Calculated properties

Q: What does HSE06 on r2SCAN+rVV10 geometries give for polar Pca2₁ orthorhombic HfO2 ((001) film, biaxial strain ε = +3%, lowest-lying unconstrained +P to −P path found, 32 f.u.) (remark: not checked against measurements; the path passes a structure below both polar states; its saddle is one of uniform reversal)?
A: The energy barrier to polarisation reversal, ΔEb is 0.4 meV per formula unit.

Q: What does DFT-r2SCAN give for Y,Ga-codoped polar orthorhombic (Pca2_1) Hf0.5Zr0.5O2 with Y on 3.12% and Ga on 3.12% of the cation sites and compensating vacancies on 1.56% of the O sites (stress-free, single Hf15Zr15YGaO63 special quasirandom structure, collective polarization reversal through the Pbcm intermediate with oxygen crossing the cation planes) (remark: not checked against measurements)?
A: The energy barrier to polarisation reversal, ΔEb is 148.0 meV per formula unit, the end-point energy difference of the switching path (final minus initial) at fixed dopant arrangement is 5.2 meV per formula unit and the ferroelectric polarization Ps along c, half of the total reversal 2P_s is 69.2 μC/cm².

Task: estimate the DFT (LDA) result for wurtzite Al0.75Sc0.25N alloyed with Ga at 16.7% of the cation sites (+3% biaxially strained (0001) film, disorder represented by a single Al28Sc12Ga8N48 SQS, concerted polarization flip through the flat-layered hexagonal structure) (remark: not checked against measurements).
Answer: energy barrier to polarisation reversal, ΔEb 116.9 meV per formula unit and end-point energy difference of the switching path (final minus initial) at fixed dopant arrangement 3.9 meV per formula unit

Q: What does HSE06 on r2SCAN+rVV10 geometries give for polar orthorhombic (Pca21) Hf0.5Zr0.5O2 with Y on 6.25% of the cation sites and compensating vacancies on 1.56% of the O sites ((001) thin film, -1% epitaxial strain, one Hf15Zr15Y2O63 SQS supercell, lowest unconstrained path found for ferroelectric switching of 32 f.u.) (remark: not checked against measurements)?
A: The energy barrier to polarisation reversal, ΔEb is 33.7 meV per formula unit.

Q: What does DFT-r2SCAN give for wurtzite AlN alloyed with B at 8.33% of the cation sites (+1% biaxially strained (0001) film, disorder represented by a single Al44B4N48 SQS, concerted polarization flip through the flat-layered hexagonal structure) (remark: not checked against measurements)?
A: The energy barrier to polarisation reversal, ΔEb is 343.4 meV per formula unit and the end-point energy difference of the switching path (final minus initial) at fixed dopant arrangement is 0.0 meV per formula unit.

Task: estimate the DFT-r2SCAN result for wurtzite GaN co-doped with Mg (4.17% of cation sites) and Ti (4.17% of cation sites) (fully relaxed, one Ga44Mg2Ti2N48 SQS, lowest unconstrained polarization switching pathway found for 48 f.u.) (remark: not checked against measurements).
Answer: energy barrier to polarisation reversal, ΔEb 106.8 meV per formula unit

Task: estimate the HSE06 on r2SCAN+rVV10 geometries result for polar orthorhombic (Pca21) Hf0.5Zr0.5O2 with Fe on 12.5% of the cation sites and compensating vacancies on 3.12% of the O sites (stress-free, single Hf14Zr14Fe4O62 special quasirandom structure, collective polarization reversal through the Pbcm intermediate with oxygen crossing the cation planes) (remark: not checked against measurements; includes an atom's hop to another site; an electronic state is unsure).
Answer: energy barrier to polarisation reversal, ΔEb 155.6 meV per formula unit

Q: What does HSE06 on r2SCAN+rVV10 geometries give for wurtzite GaN alloyed with In at 33.3% of the cation sites (+2% biaxially strained (0001) film, disorder represented by a single Ga32In16N48 SQS, concerted polarization flip through the flat-layered hexagonal structure) (remark: not checked against measurements)?
A: The energy barrier to polarisation reversal, ΔEb is 433.0 meV per formula unit.

Task: estimate the DFT-r2SCAN result for polar orthorhombic (Pca21) Hf0.5Zr0.5O2 with Sc on 6.25% of the cation sites and compensating vacancies on 1.56% of the O sites ((111) film at -2% biaxial strain, one quasi-random Hf15Zr15Sc2O63 cell, uniform polarization reversal with the polar and spacer layers swapping roles) (remark: not checked against measurements).
Answer: energy barrier to polarisation reversal, ΔEb 49.0 meV per formula unit, end-point energy difference of the switching path (final minus initial) at fixed dopant arrangement 17.9 meV per formula unit and ferroelectric polarization Ps along c, half of the total reversal 2P_s 52.7 μC/cm²

Q: What does DFT-PBEsol give for wurtzite Al0.75Sc0.25N alloyed with Y at 8.33% of the cation sites (-3% biaxially strained (0001) film, disorder represented by a single Al32Sc12Y4N48 SQS, concerted polarization flip through the flat-layered hexagonal structure) (remark: not checked against measurements)?
A: The energy barrier to polarisation reversal, ΔEb is 452.8 meV per formula unit and the end-point energy difference of the switching path (final minus initial) at fixed dopant arrangement is 12.4 meV per formula unit.

Task: estimate the HSE06 on r2SCAN+rVV10 geometries result for polar orthorhombic (Pca21) ZrO2 with Sc on 6.25% of the cation sites and compensating vacancies on 1.56% of the O sites (Zr30Sc2O63 SQS (one configuration), (111) film strained biaxially by +2%, collective polarization reversal, o-t-o path) (remark: not checked against measurements).
Answer: energy barrier to polarisation reversal, ΔEb 25.5 meV per formula unit

Q: What does DFT-PBEsol give for polar orthorhombic (Pca21) HfO2 with Sr on 3.12% of the cation sites and compensating vacancies on 1.56% of the O sites (Hf31SrO63 SQS (one configuration), (111) film strained biaxially by +2%, collective polarization reversal, o-t-o path) (remark: not checked against measurements; the tetragonal structure is no minimum here, so the path may pass by others)?
A: The energy barrier to polarisation reversal, ΔEb is 46.4 meV per formula unit, the end-point energy difference of the switching path (final minus initial) at fixed dopant arrangement is 16.5 meV per formula unit and the ferroelectric polarization Ps along c, half of the total reversal 2P_s is 44.5 μC/cm².